CsYP4O12 (P21/c, no. 14)
functional: r²SCAN
Cs 5p orbital occupancy per atom: 6.0
occupied Cs 5p band centre relative to the VBM: -5.38 eV
Y 4d orbital occupancy per atom: 1.1
occupied Y 4d band centre relative to the VBM: -3.45 eV
P 3p orbital occupancy per atom: 1.1
occupied P 3p band centre relative to the VBM: -5.43 eV

La8RuAu2C (P-1, no. 2)
functional: r²SCAN
net spin moment: 0.1 μ_B/atom

La4SiBi2 (I-42d, no. 122)
functional: r2SCAN+rVV10
La local moment: 0.14 μ_B
Si local moment: -0.03 μ_B

LiGe2N3 (Cmc21)
functional: r²SCAN
splitting of the top two valence bands: 0.00 eV

Zr6FeSi2 (P-62m, no. 189)
functional: r²SCAN
imaginary part of the dielectric constant due to interband transitions at 0.5 eV: 90
imaginary part of the dielectric constant due to interband transitions at 0.75 eV: 62
imaginary part of the dielectric constant due to interband transitions at 1 eV: 34
imaginary part of the dielectric constant due to interband transitions at 1.25 eV: 28
imaginary part of the dielectric constant due to interband transitions at 1.5 eV: 25
imaginary part of the dielectric constant due to interband transitions at 2 eV: 20

La4IrSn3 (Pmm2, no. 25)
functional: r²SCAN
optical absorption per unit volume of a small spherical particle in water between 400 and 700 nm: 15 μm²/μm³
optical absorption per unit volume of a small spherical particle in water between 700 and 1350 nm: 6.9 μm²/μm³

FeCo2SnN (P4/mmm, no. 123)
functional: r²SCAN
DOS at EF: 0.27 per eV per atom

Mg2TiCo5B2 (P4/mbm, no. 127)
functional: r²SCAN
formation energy: -0.2 eV/atom

KPbCr2F9 (Pnma, no. 62)
functional: r2SCAN+U
net spin moment: 0.0 μ_B/atom

dimolybdenum nitride (Pmmn, no. 59)
functional: r²SCAN
average net Bader charge per Mo atom: 0.75 e
average net Bader charge per N atom: -1.49 e

SrGaF5 (I4/m)
functional: r²SCAN
average net Bader charge per Sr atom: 1.77 e
average net Bader charge per Ga atom: 2.22 e
average net Bader charge per F atom: -0.80 e

germanium diphosphide (Pa-3, no. 205)
functional: r²SCAN
shortest P–P bond length: 2.12 angstrom
Ge–P nearest-neighbor distance: 2.52 angstrom